DFT results

crystal & symmetry & system & method & electron-phonon mass enhancement parameter λ \\
\hline
Ti$_{3}$NbC$_{2}$N$_{2}$ & R$\bar{3}$m & spin-orbit: if heavy & linear response in r²SCAN & 0.67 \\
MgScS$_{2}$ & R$\bar{3}$m & spin-orbit: if heavy & linear response in r²SCAN & 0.37 \\